Calculated properties

Mg2FeO3 in P-3m1 by hybrid DFT (HSE06) (remark: the magnetic order is undecided) => maximum on-site magnetic moment 3.47 μ_B, saturation magnetic polarisation J$_s$ 0.81 T, FM stabilisation energy against the most favourable competing order 21 meV per magnetic atom
tetragonal Cs$_3$SbO (1 0 0) in P-4m2, tetragonal by r²SCAN+rVV10 (remark: perhaps lowered by a distortion) => surface formation energy 0.29 J m⁻²
trigonal Ba$_2$Hf$_6$N$_9$ (0001) in P-31m, trigonal by DFT (r2SCAN) => work function Φ 2.63 eV
rhombohedral BaCrF$_6$ in R-3m, rhombohedral by hybrid DFT (HSE06) => theoretical electronic band gap 3.10 eV
trigonal K$_2$Zr$_4$O$_3$N$_3$ in P-3m1, trigonal by DFT (r2SCAN) => ΔH$_f$ -2.24 eV per atom
Mg3Zn11O14 in R3 by r²SCAN+rVV10 => D$_{calc}$ 6.31 g/cm³, signed distance to the hull of all other phases (positive above) 59 meV/atom, cohesion energy 4.18 eV per atom
hexagonal Ho$_3$CuGeS$_7$ in P6$_3$, hexagonal by hybrid DFT (HSE06) (remark: 4f levels left out) => theoretical electronic band gap 2.78 eV
FeCo5Al4 in P4/mmm, (110) surface by DFT (r2SCAN) => work function Φ 4.92 eV
rhombohedral CaAu$_3$Ta$_9$Nb$_2$O$_{30}$ in R3, rhombohedral by DFT (r2SCAN) => cell volume per atom 12.4 Å³ per atom
Rb2Si4O9 in P63/m by hybrid DFT (HSE06) => theoretical smallest valence-to-conduction band separation at the same k-point 7.10 eV
orthorhombic InBF$_4$ in Pnma, orthorhombic by r²SCAN+rVV10 => energy gain upon hole self-trapping 1.84 eV, self-trapped hole level depth 3.89 eV
cubic Ni$_5$Zn$_8$ (1 0 0) in I-43m, cubic, without spin polarization by DFT (r2SCAN) => work function Φ 4.48 eV
trigonal Zr$_3$Ga$_2$N$_2$ in P-3m1, trigonal by DFT (r2SCAN) => cell volume per atom 15.7 Å³ per atom
monoclinic FeVSi$_2$O$_6$ in C2/c, monoclinic by r²SCAN+U => magnetic moment 0.00 Bohr magnetons per atom
tetragonal Cu$_{11}$Mg$_2$BeInSn$_5$Te$_{20}$ in I-4, tetragonal by DFT (r2SCAN) => ΔH$_f$ -0.28 eV per atom
Na2Ge2O5 in Pbca by DFT (r2SCAN) => G-modulus 28 GPa, Young's modulus E 69 GPa